Computed values

dissociation of adsorbed BH2OH into adsorbed BHOH and H on Mo(321) / rev-vdW-DF2 / length of the breaking B-H bond in the transition state 1.68 angstrom / abs(ν_imag) at the TS, rigid slab 436 cm⁻¹ / q_ads(TS), net Bader charge -0.90 e / change in forward activation energy on including zero-point energy -0.11 eV
BHOC(CF3)(CHC(CF3)(O))* → BOC(CF3)(CHC(CF3)(O))* + H* on Ru(0001) / rev-vdW-DF2 / length of the breaking B-H bond in the transition state 1.81 angstrom / abs(ν_imag) at the TS, rigid slab 256 cm⁻¹ / q_ads(TS), net Bader charge -1.01 e / change in forward activation energy on including zero-point energy -0.07 eV